r2SCAN predicts that YIn<sub>2</sub>Sc<sub>3</sub>O<sub>6</sub> in C2/m has a mean separation ⟨d⟩ between yttrium and its 6 closest neighbors of 2.296 angstrom and a mean separation ⟨d⟩ between indium and its 6 closest neighbors of 2.214 angstrom.

HSE06 gives YScAlN<sub>3</sub> in C2/m a mean separation ⟨d⟩ between yttrium and its 6 closest neighbors of 2.343 angstrom.